Task: estimate the r²SCAN+rVV10 result for the reaction Si-N + H2O → Si-OH + H-N of one molecule with one Si-N bond in amorphous silicon nitride with excess silicon and 13 at.% incorporated H (SiN:H, simulated as Si52N56H16) (at one 1.73 Å bond picked as typical, with the attacked Si bonded to 1 H, 2 N and 1 Si, and the leaving N to 3 Si at angles of 108° and 127° to the bond, at the transition state) (remark: the glass is a bond-switching model; the attacked bond doesn't fully break).
Answer: imaginary normal-mode frequency with the remainder of the glass matrix immobilized 1092 1/cm, d(Si–N) between the attacked and leaving atoms 2.02 Å, separation between the Si under attack and the incoming molecule's O 1.78 Å, d(O_molecule–H_transferred) 1.15 Å and r(leaving N···transferred H) 1.39 Å

Q: What does r²SCAN+rVV10 give for the reaction P-O + H2O → P-OH + H-O of one molecule with one P-O bond in B- and P-doped silica glass with B:P:Si = 3:2:14 (simulated as Si28B6P4O75) (at one 1.57 Å bond picked for a low transition state, with the attacked P bonded to 4 O, and the leaving O to 1 P and 1 Si at an angle of 128° to the bond, at the transition state) (remark: the glass is a bond-switching model; the highest of 2 saddles; the H passes by way of another atom; a higher saddle may lie on the way)?
A: The imaginary normal-mode frequency with the remainder of the glass matrix immobilized is 1235 1/cm, the d(P–O) between the attacked and leaving atoms is 1.61 Å, the separation between the P under attack and the incoming molecule's O is 1.96 Å, the d(O_molecule–H_transferred) is 1.23 Å and the r(leaving O···transferred H) is 3.32 Å.

Q: What does r²SCAN+rVV10 give for the reaction Ge-O + H2O → Ge-OH + H-O of one molecule with one Ge-O bond in non-crystalline GeO2 (at one 1.75 Å bond picked for a low transition state, with the attacked Ge bonded to 4 O, and the leaving O to 2 Ge at an angle of 126° to the bond, at the transition state) (remark: a learned potential made the glass)?
A: The imaginary normal-mode frequency with the remainder of the glass matrix immobilized is 1046 1/cm, the d(Ge–O) between the attacked and leaving atoms is 2.04 Å, the separation between the Ge under attack and the incoming molecule's O is 1.85 Å, the d(O_molecule–H_transferred) is 1.18 Å and the r(leaving O···transferred H) is 1.27 Å.

Q: What does r²SCAN+rVV10 give for the reaction Si-O + NH3 → Si-NH2 + H-O of one molecule with one Si-O bond in non-crystalline SiO2 (at one 1.65 Å bond picked for a low transition state and for a low product, with the attacked Si bonded to 4 O, and the leaving O to 2 Si at an angle of 157° to the bond, at the transition state) (remark: a learned potential made the glass)?
A: The imaginary normal-mode frequency with the remainder of the glass matrix immobilized is 100 1/cm, the d(Si–O) between the attacked and leaving atoms is 2.44 Å, the separation between the Si under attack and the incoming molecule's N is 1.84 Å, the d(N_molecule–H_transferred) is 1.06 Å and the r(leaving O···transferred H) is 1.63 Å.

Q: What does r²SCAN+rVV10 give for the reaction Si-N + HF → Si-F + H-N of one molecule with one Si-N bond in amorphous SiCN:H dielectric whose H atomic fraction is 39% (represented by Si36N22C28H54) (at one 1.77 Å bond picked as typical, with the attacked Si bonded to 1 N and 3 C, and the leaving N to 3 Si at angles of 113° and 119° to the bond, at the transition state) (remark: the glass is a bond-switching model; the highest of 2 saddles)?
A: The imaginary normal-mode frequency with the remainder of the glass matrix immobilized is 224 1/cm, the d(Si–N) between the attacked and leaving atoms is 1.94 Å, the separation between the Si under attack and the incoming molecule's F is 2.21 Å, the d(F_molecule–H_transferred) is 1.50 Å and the r(leaving N···transferred H) is 1.08 Å.

Task: estimate the r²SCAN+rVV10 result for the reaction Si-CH3 + CH3OH → Si-OCH3 + CH4 of one molecule with one Si-CH3 bond in organosilicate glass (SiCOH) with two methyl groups to three Si (modelled as Si27C18O45H54) (at one 1.83 Å bond picked for a low transition state, with the attacked Si bonded to 3 O and 1 C, and the leaving C to 3 H and 1 Si at angles of 111°, 111° and 111° to the bond, at the transition state) (remark: the glass is a bond-switching model).
Answer: imaginary normal-mode frequency with the remainder of the glass matrix immobilized 1088 1/cm, d(Si–C) between the attacked and leaving atoms 2.20 Å, separation between the Si under attack and the incoming molecule's O 1.78 Å, d(O_molecule–H_transferred) 1.14 Å and r(leaving C···transferred H) 1.45 Å

Q: What does r²SCAN+rVV10 give for the reaction Si-C + HCl → Si-Cl + H-C of one molecule with one Si-C bond in CH2-bridged OSG (SiCOH) with CH2 at 25% of the bridging sites (modeled as Si32C16O48H32) (at one 1.85 Å bond picked as typical, with the attacked Si bonded to 2 O and 2 C, and the leaving C to 2 H and 2 Si at angles of 110°, 110° and 111° to the bond, at the transition state) (remark: the glass is a bond-switching model)?
A: The imaginary normal-mode frequency with the remainder of the glass matrix immobilized is 139 1/cm, the d(Si–C) between the attacked and leaving atoms is 2.28 Å, the separation between the Si under attack and the incoming molecule's Cl is 2.66 Å, the d(Cl_molecule–H_transferred) is 1.94 Å and the r(leaving C···transferred H) is 1.16 Å.

Task: estimate the r²SCAN+rVV10 result for the reaction Si-OH + HF → Si-F + H2O of one molecule with one Si-OH bond in amorphous SiO2 containing one OH for every six silicon atoms (simulated as Si36O75H6) (at one 1.62 Å bond picked for a low transition state, with the attacked Si bonded to 4 O, and the leaving O to 1 H and 1 Si at an angle of 118° to the bond, at the transition state) (remark: the glass is a bond-switching model; the highest of 2 saddles).
Answer: imaginary normal-mode frequency with the remainder of the glass matrix immobilized 393 1/cm, d(Si–O) between the attacked and leaving atoms 1.73 Å, separation between the Si under attack and the incoming molecule's F 2.17 Å, d(F_molecule–H_transferred) 1.36 Å and r(leaving O···transferred H) 1.06 Å

Q: What does r²SCAN+rVV10 give for the reaction Sr-O + H2O → Sr-OH + H-O of one molecule with one Sr-O bond in non-crystalline SrTiO3 (at one 2.63 Å bond picked for a low transition state, with the attacked Sr bonded to 7 O, and the leaving O to 1 Ti and 3 Sr at angles of 90°, 118° and 145° to the bond, at the transition state) (remark: a learned potential made the glass; other bonds change too; the attacked bond doesn't fully break)?
A: The imaginary normal-mode frequency with the remainder of the glass matrix immobilized is 163 1/cm, the d(Sr–O) between the attacked and leaving atoms is 2.70 Å, the separation between the Sr under attack and the incoming molecule's O is 2.67 Å, the d(O_molecule–H_transferred) is 1.19 Å and the r(leaving O···transferred H) is 1.23 Å.

Task: estimate the r²SCAN+rVV10 result for the reaction Si-H + CH3OH → Si-OCH3 + H2 of one molecule with one Si-H bond in amorphous silicon nitride with 20 at.% incorporated H (SiN:H, simulated as Si44N62H26) (at one 1.47 Å bond picked as typical, with the attacked Si bonded to H at 1.47, N at 1.69, N at 1.70 and N at 1.71 Å, and the leaving H to 1 Si, at the transition state) (remark: the glass is a bond-switching model).
Answer: imaginary normal-mode frequency with the remainder of the glass matrix immobilized 1062 1/cm, d(Si–H) between the attacked and leaving atoms 1.66 Å, separation between the Si under attack and the incoming molecule's O 1.95 Å, d(O_molecule–H_transferred) 1.28 Å and H(leaving)–H(transferred) distance 0.96 Å

Q: What does r²SCAN+rVV10 give for the reaction Si-N + NH3 → Si-NH2 + H-N of one molecule with one Si-N bond in H-containing amorphous SiBCN (8 at.% H, simulated as Si28B24N54C8H10) (at one 1.71 Å bond picked for a low transition state, with the attacked Si bonded to 2 N and 1 C, and the leaving N to 3 Si at angles of 112° and 114° to the bond, at the transition state) (remark: the glass is a bond-switching model; the attacked bond doesn't fully break)?
A: The imaginary normal-mode frequency with the remainder of the glass matrix immobilized is 1414 1/cm, the d(Si–N) between the attacked and leaving atoms is 1.86 Å, the separation between the Si under attack and the incoming molecule's N is 1.81 Å, the d(N_molecule–H_transferred) is 1.39 Å and the r(leaving N···transferred H) is 1.29 Å.

Task: estimate the r²SCAN+rVV10 result for the reaction Si-C + NH3 → Si-NH2 + H-C of one molecule with one Si-C bond in amorphous SiOC (9 at.% C, no H, modeled as Si42C10O64) (at one 1.89 Å bond picked as typical, with the attacked Si bonded to 3 O and 1 C, and the leaving C to 4 Si at angles of 107°, 114° and 117° to the bond, at the transition state) (remark: the glass is a bond-switching model).
Answer: imaginary normal-mode frequency with the remainder of the glass matrix immobilized 411 1/cm, d(Si–C) between the attacked and leaving atoms 2.92 Å, separation between the Si under attack and the incoming molecule's N 1.83 Å, d(N_molecule–H_transferred) 1.11 Å and r(leaving C···transferred H) 1.60 Å